First-principles data

According to r2SCAN meta-GGA, Cu2HgSe4Si (space group Pmn2_1) has an average electronic dielectric constant of 10.50.
At the r²SCAN+U level, SrMn(CO3)2 (space group R-3) (remark: has imaginary modes) shows a minimum phonon frequency (negative if imaginary) of -35 cm⁻¹, a max. phonon frequency of 1548 cm⁻¹ and a frequency of the highest longitudinal optical (LO) mode at the Γ point of 1548 cm⁻¹.
At the r2SCAN meta-GGA level, CaCu3Co4O12 (space group Im-3) shows a saturation magnetization of 0.066 T and a spin polarization at E_F of -97 %.
At the r2SCAN meta-GGA level, Dy2O4SeSi (space group Pbcm) shows an electronic dielectric constant of 4.79, an ionic contribution to the dielectric constant of 14.0, a refractive index (RI) of 2.19, a birefringence δ of 0.024, a R (below E_g) of 0.139 and an electronic polarizability of 14.9 Å³ per formula unit.